Computed values

Calculations on hexafluorobutadiene adsorbed on α-cristobalite SiO2(101) with 2.4 OSiMe3 and 2.4 OH per nm² (coverage 0.61 per nm², intact) with r²SCAN+rVV10 (remark: one of several forms of this termination; at best metastable, as a reacted form is lower in r2SCAN+rVV10) yield a shortest nonbonded distance from adsorbate F to surface H of 2.38 Å.